Computed values

PBEsol on r2SCAN geometries gives Nb-site Ag in amorphous Ni₆₀Nb₄₀ (site-averaged) (remark: not checked against measurements; a learned potential made the glass; only 2 sites gave a value; sites were chosen for an easy hop of the host's atom) an impurity–vacancy binding energy with a neighboring V_Nb (positive values mean attraction) of -0.08 eV and a jump barrier into an adjacent niobium vacancy of 0.79 eV.